Compound & Case & Method & Remark & Most stable charge state from the VBM to the CBM of 4H-SiC [e] \\
\hline
carbon dangling bond (three silicon neighbors) with added fluorine near the interface between SiO$_2$ and the polar faces of 4H-SiC (model 2) & 0.9 Å into the 4H-SiC from interface 2, the C face, (000-1), of 4H-SiC against SiO2 & HISS & one site in one model; shallow levels aren't counted; a lower structure may be missing & 0.00 \\